PET-OMat-S (machine-learned potential) run on B1 scandium monosulphide, uniaxial strain ∥ [110]: +1.2% finished: lowest optical phonon at the zone centre (negative if imaginary) = 300.6 cm⁻¹